Simulation summary

Calculations on M'-yttrium tantalate with HSE06 hybrid DFT yield a magnetization M of 0.00 μB per atom. With r²SCAN+rVV10, we obtain for the (001) facet of Ba₂Ga (No. 62) a γ_surf of 0.50 J m⁻². With r2SCAN meta-GGA, we obtain for OSiTh (No. 63) a volume per atom of 18.1 A^3/atom. As measured, Nb2O5 (phase not stated) has an ionisation energy of 7.79 eV. Calculations on the (001) facet of Nb₂O₅ (niobium pentoxide) (No. 59) with r2SCAN meta-GGA yield an ionisation energy of 9.00 eV. Calculations on the (210) facet of PtS₄Ti (No. 91) with r²SCAN+rVV10 yield a γ_surf of 0.85 J m⁻². Calculations on Fe₄Ge₂Si₂Zr₃ (No. 71) with r2SCAN meta-GGA yield a largest local moment of 2.28 μB, a magnetization of 0.00 T, a magnitude of the spin polarisation of the Fermi-level density of states of 0.00 % and a ferromagnetic stabilization energy relative to the lowest competing magnetic order of -10 meV per magnetic atom. With r2SCAN meta-GGA, we obtain for Hf₂N₃Ra (No. 164) a B0 of 160 GPa. With r2SCAN meta-GGA, we obtain for the (111) facet of Ru₄Sc₃W (No. 229) a γ_surf of 2.53 J m⁻². Calculations on Ge₈O₄₇TeTi₁₆ (No. 1) (gap: HSE06, wavelength: 589, thickness: 500) with r²SCAN with independent particles and HSE06's gap yield an α at λ = 589 nm of 0.00 per μm, a maximum theoretical power conversion efficiency (PCE) of a solar absorber layer 500 nm thick of 1.6 %, an ε∞ (IPA) of 3.00 and an Abbe's number of 22.2. With r2SCAN meta-GGA, we obtain for the (101) facet of AlCaLiN₂ (No. 2) a γ_surf of 1.43 J m⁻². Calculations on BiLa₃O₂ (No. 139) with r2SCAN meta-GGA yield an E_form of -2.42 eV per atom. With r2SCAN meta-GGA, we obtain for AlCa₁₅In₃₁MgO₆₄ (No. 160) a volume per atom of 14.1 A^3/atom. With r²SCAN+rVV10, we obtain for MgMo₂O₆ (No. 136) a B0 of 190 GPa. Calculations on HfAs2O7 (Pa-3) with r2SCAN meta-GGA yield an elastic shear modulus of 31 GPa and an E of 85 GPa. With HSEsol, we obtain for Be₁₅In₂Mg₇Te₂₄ (No. 1) an E_form of -0.56 eV per atom. With HSE06 hybrid DFT, we obtain for O₄Se₃ (No. 148) a computed energy gap of 3.30 eV.